Calculated properties

We ran HISS on the SrCO3 (110) surface in Ama2 (10.7 Å thick film) (remark: doubtful: it includes the strain energy of another functional's geometry) and found that its surface energy is 0.3 J/m2.
We ran HSE on CuScSrSeTe2 in Cmcm and found that its unit-cell edge length a is 4.195 Å, its b lattice parameter is 14.20 Å, its unit-cell edge length c is 10.46 Å, its mass density is 5.655 g/cc, its mean nearest-neighbour distance is 2.689 Å and its separation of the closest pair of atoms is 2.477 Å.
When Ru6Mn3CrNb2 in C2/m is calculated with GGA-PBEsol, the average volume per atom is 14 Å³ per atom.
We ran PBEsol+DMFT on FeMnYSi2 in I-4m2 and found that its maximum dynamically screened moment of a d shell in the paramagnetic state is 2.044 μ_B and its instantaneous d-shell moment (maximum over sites) is 2.617 μ_B.
When the Zn2MgS3 (100) surface in I-4m2 (7.7 Å thick film) is calculated with r²SCAN+D4, the calculated VBM–CBM gap is 3.3 eV.
We ran r²SCAN on a neutral Ni-on-Ga antisite (site 2 of 3) in Ga3AuNi4 in P4/mmm (supercell size: 32 atoms, reference: pure elements) and found that its formation energy is 1.1 eV.
We ran HSE06+D3(BJ) on Ti2ZrHfS4Se4 in C2/m and found that its average volume per atom is 21 Å³ per atom.
When the Zn3Hf2 (001) surface in Cmcm (8.4 Å thick film) is calculated with HISS, the D(E) averaged from about 0.2 eV below to about 0.2 eV above E_F is 0.742 states/eV per atom.
We ran LDA on Ga3AlS6 in Cm (remark: doubtful: it includes the strain energy of another functional's geometry) and found that its formation energy from the elements is -0.9 eV per atom.
We ran HSE12 on NiBe5MgO8 in Immm (remark: doubtful: the cell and its end members may not have kept one structure) and found that its enthalpy of mixing ΔH_mix from the Fm-3m end members Mg6NiO8 and Be6NiO8 is 56.00 meV/atom.
Experimentally, undoped Ba5Nb4O15 (layered perovskite, P-3m1) has a band gap of 3.85 eV. When Bi substituting for Nb (6-fold site) in Ba5Nb4O15 in P-3m1 (1 in 4) is calculated with PBEsol0, the calculated width of the largest electronic gap close to E_F is 4.041 eV and the calculated highest occupied to lowest unoccupied eigenvalue gap is 4.041 eV.
We ran HSE on the SnPb4Se4Te (010) surface in Cm (8.7 Å thick film) and found that its surface energy is 0.2 J/m2.
We ran r²SCAN on a Bi dopant on a Sn site in SnAuBa in P63/mmc (site fraction 1/8) and found that its energy of substitution is -0.5 eV.
We ran GGA-PBEsol on Hf2BC3 in Imm2 and found that its average volume per atom is 9 Å³ per atom.
We ran HSE on a two-dimensional structure of ReSeTe and found that its calculated width of the largest electronic gap close to E_F is 1.712 eV and its calculated highest occupied to lowest unoccupied eigenvalue gap is 1.712 eV.
When a Ni dopant on a Pt site in AlGaPt2Sr in I-4m2 (site fraction 1/10) is calculated with r²SCAN, the D(E) averaged from about 0.4 eV below to about 0.4 eV above E_F is 0.452 states/eV per atom.
We ran r²SCAN on a (0001)-oriented slab of ZrSc3 (thickness ~8 Å, Y replacing the outermost Sc atoms) and found that its D(E) averaged from about 0.2 eV below to about 0.2 eV above E_F is 1.436 states/eV per atom.
When a neutral S monovacancy (site 6 of 7) in Sn3ZrS7Se in P1 (supercell size: 24 atoms, reference: pure elements) is calculated with SCAN+rVV10 (remark: doubtful: it includes the strain energy of another functional's geometry), the formation energy is 1.7 eV.
When Ge substituting for Sn in SnSb4Se7 in P-3m1 (1 in 4) is calculated with rVV10, the calculated highest occupied to lowest unoccupied eigenvalue gap is 0.104 eV.
When a neutral P-on-Pt antisite (next to 3 Sb) in Pt2La2SbP in P3m1 (supercell size: 24 atoms, reference: pure elements) is calculated with vdW-DF3-opt1 (remark: doubtful: it includes the strain energy of another functional's geometry), the formation energy is 1.6 eV.
We ran HSE on the Sn2InNi2 (100) surface in Pmmn (8.8 Å thick film) (remark: doubtful: it includes the strain energy of another functional's geometry) and found that its surface energy is 0.8 J/m2.
We ran WC on the (101) surface of Pd5Cu4 in I4/mmm (6.7 Å film) and found that its D(E) averaged from about 0.2 eV below to about 0.2 eV above E_F is 0.932 states/eV per atom.
We ran r²SCAN+rVV10 on the ZnSr2PAs (100) surface in P21/m (7.0 Å thick film) and found that its valence band maximum below the vacuum level is 3.2 eV.
When a W dopant on a Ti site (site 1 of 2) in gamma-Ti3O5 (4.17% W-doped) is calculated with r²SCAN (remark: doubtful: a missing or small moment may come from starting with too little spin, or none), the D(E) averaged from about 0.4 eV below to about 0.4 eV above E_F is 0.621 states/eV per atom.